DFT results

Within PBEsol, HfNbO4 (Pc) is found to have a DOS near E$_{F}$ (about ±0.4 eV) of 0.403 states/eV per atom.
TaSn$_{4}$S$_{10}$ (P$\bar{3}$m1, No. 164) was studied in LDA, where its DOS near E$_{F}$ (about ±0.4 eV) equals 0.172 states/eV per atom.
Within revPBE, In$_{3}$Cu$_{5}$O$_{4}$ (Cm, No. 8) ((010) biaxial strain, ε = -3%) (remark: doubtful: the average over energy may be far from the value at the Fermi level itself, and can even change the other way) is found to have a DOS near E$_{F}$ (about ±0.4 eV) of 0.190 states/eV per atom.
AlB$_{5}$As$_{6}$ (Amm2, No. 38) (under 2 GPa pressure) was studied in PBE+D3(BJ) (remark: doubtful), where its DOS near E$_{F}$ (about ±0.4 eV) equals 0.096 states/eV per atom.
Within PBEsol, Pd3Ni5Si8 (Cm) is found to have a DOS near E$_{F}$ (about ±0.4 eV) of 0.297 states/eV per atom.
Within AM05, Al3V3N8 (P-6) (+0.75% shear strain between [1-100] and [0001]) (remark: doubtful) is found to have a DOS near E$_{F}$ (about ±0.4 eV) of 0.164 states/eV per atom.
Within revPBE, Mg$_{3}$PdAu$_{8}$ (P$\bar{4}$m2, No. 115) is found to have a DOS near E$_{F}$ (about ±0.4 eV) of 0.299 states/eV per atom.
Within LDA, TiMoS$_{3}$Se (P3m1, No. 156) is found to have a DOS near E$_{F}$ (about ±0.4 eV) of 0.315 states/eV per atom.
Within PBEsol, TiMoS$_{5}$ (Pmn2$_{1}$, No. 31) (under 2 GPa pressure) is found to have a DOS near E$_{F}$ (about ±0.4 eV) of 0.577 states/eV per atom.
ordered Hf$_{0.5}$Zr$_{0.5}$Si$_{2}$ (Pmma, No. 51) was studied in PBEsol, where its DOS near E$_{F}$ (about ±0.4 eV) equals 0.250 states/eV per atom.
Within PBEsol, NbW$_{3}$S$_{8}$ (P$\bar{6}$m2, No. 187) (uniaxial strain ε = -1% along [0001]) is found to have a DOS near E$_{F}$ (about ±0.4 eV) of 0.186 states/eV per atom.
Within PBEsol, Mg$_{4}$VN$_{4}$ (P$\bar{4}$3m, No. 215) (moments aligned ferromagnetically) is found to have a DOS near E$_{F}$ (about ±0.4 eV) of 0.306 states/eV per atom, a spin polarization ratio near the Fermi energy of 89.03 % and a maximum local spin moment of 0.970 μ_B.